DFT results

Within PBE0-D3(BJ), the gas-phase reaction SiH3CH2CHCH2 → CH3CHCH2 + SiH2 (remark: the same calculation in ωB97M-V missed its lab check on main-group barriers) is found to have an activation enthalpy at 298 K (one step) of 268.7 kJ/mol and a ΔS‡ at 298 K and 1 bar for one step of 3 J/(mol K).

Within ωB97M-V//ωB97X-D3(BJ), the gas-phase dissociation SiH(NEt2)⁻ → Si(NEt2) + H⁻ (remark: not checked against measurements; more diffuse functions might bind the anion more) is found to have a D(0 K) of 2.51 eV.

Br<sub>O</sub> in monoclinic HfO<sub>2</sub> (P2<sub>1</sub>/c, No. 14) (charge +1, on the O site with 3 Hf at 2.04 to 2.14 Å, atom: Hf with 6 O at 2.03 to 2.23 Å and 1 Br at 2.69 Å, 2.7 Å from the defect) was studied in r2SCAN ΔSCF (remark: such values missed their lab check, which had only other elements; the frozen core may make Hf's shifts 10 to 20% too large), where its Hf 4f BE shift vs. pristine crystal equals 0.39 eV, its initial-state contribution to the Hf 4f core-level shift relative to the perfect crystal equals 0.49 eV and its core-hole screening component of the hafnium 4f XPS chemical shift vs. the defect-free crystal equals -0.10 eV.

Se-site Ni in free-standing InSe single layer was studied in HSE06 (remark: the same atoms are lower as another defect; a hybrid suits the metal reservoir poorly; a lower bound, as the guest's own compounds aren't counted; not checked against measurements), where its formation energy at q = 0 under indium-rich conditions with face-centered cubic nickel as the Ni source equals 2.19 eV and its formation energy at q = 0 under selenium-rich conditions with face-centered cubic nickel as the Ni source equals 3.48 eV.

Within r2SCAN with half a core hole, an O atom (neighbours Zn at 1.97 Å (which has 4 O), Ga at 1.98 Å (5 O), Zn at 2.01 Å (4 O), Zn at 2.05 Å (4 O)) in amorphous oxide with a metal composition of In:Ga:Zn = 1:1:4 (defect-free, quenched sample 2, 1 eV broadening, energy scale calibrated to ZnO's measured peak) (remark: not checked against measurements; a learned potential made the glass) is found to have an O K-edge XANES peak height (absolute cross section, peak 1 of 3) of 1.01 Mb, an absolute height of the 2nd of 3 peaks in the oxygen K-edge absorption spectrum of 1.01 Mb and a peak absorption cross section σ<sub>peak</sub> at the oxygen K edge (3rd peak out of 3) of 0.93 Mb.

A Cl atom (in Cl3Hf; bonded to Hf, and to Ru of the surface) of reacted HfCl4 (split into Cl3Hf (on Al and Ru) and Cl (on Al and Ru)) on bare RuAl(110) (coverage 1.00 per nm²) was studied in RPBE ΔSCF on r2SCAN+rVV10 geometries (remark: its lab check passed, but had no case like this; other products may be lower), where its chlorine 2p3/2 electron binding energy below the Fermi level after calibration against a single experimental peak equals 198.95 eV.

Within PBE0-D3(BJ)//ωB97X-D3(BJ), the gas-phase dissociative electron attachment e⁻ + TiOBr2 → TiBr2⁻ + O (remark: not checked against measurements; a ground state's spin is unsure) is found to have a 0 K thermochemical threshold energy of 4.78 eV.

A suspended (0001)-oriented film, 0.72 nm in thickness, of NTa (P-6m2, No. 187) (5 atomic layers, both faces Ta-terminated, with 6.7 N atoms/nm² adsorbed in an ordered layer on the top face, 300 K, current along [1-100]) was studied in PBEsol on rescaled r2SCAN geometries (remark: not checked against measurements), where its ballistic Landauer conductance per unit width at μ − E<sub>F</sub> = -0.2 eV equals 7.75 G₀/nm, its ballistic Landauer conductance per unit width at μ − E<sub>F</sub> = -0.1 eV equals 7.52 G₀/nm, its ballistic Landauer conductance per unit width at μ − E<sub>F</sub> = +0.1 eV equals 6.35 G₀/nm and its ballistic Landauer conductance per unit width at μ − E<sub>F</sub> = +0.2 eV equals 6.23 G₀/nm.

Within HSE06, a pair of neighboring Se vacancies in the same atomic plane of a freestanding GaSe monolayer (remark: such values missed their lab check) is found to have an acceptor ionization energy (-/0) of 1.70 eV, a (-/0) CTL below the CBM of 1.15 eV, a vacuum-referenced (0/-1) charge transition level of -4.61 eV, a (2-/-) CTL above the VBM of 2.56 eV, a (2-/-) CTL below the CBM of 0.29 eV and a vacuum-referenced (-1/-2) charge transition level of -3.75 eV.

Within PBEsol, the tetragonal polymorph of ZrO<sub>2</sub> (P42/nmc) with titanium replacing 6.25% of the host cations (clamped to the polar phase's (001) plane at -2% biaxial strain, in its own lowest orientation, one quasi-random Zr30Ti2O64 cell) (remark: the same calculation in r2SCAN+rVV10 missed its lab check) is found to have an energy relative to the polar orthorhombic Pca2_1 film of 11.6 meV per formula unit.

Within LAK on r2SCAN geometries, an O atom (bonded to 4 In at 2.15 to 2.24 Å) (the higher in coupling of 2 such) in am-In<sub>2</sub>O<sub>3</sub> (defect-free, quenched sample 3) (remark: such values missed their lab check; a learned potential made the glass) is found to have a C_Q (e²qQ/h) of ¹⁷O of -2.09 MHz.

Within rev-vdW-DF2, the reaction CHCHCH* → CHCHC* + H* on N/Ti-terminated TiN(100) is found to have a C-H bond length in the transition state (breaking bond) of 1.54 Å, an imaginary frequency of the transition state (magnitude, rigid slab) of 1144 cm-1, a net atomic Bader charges summed over the adsorbate in the transition state of -0.46 e and a ZPE(TS) − ZPE(reactant state) of -0.09 eV.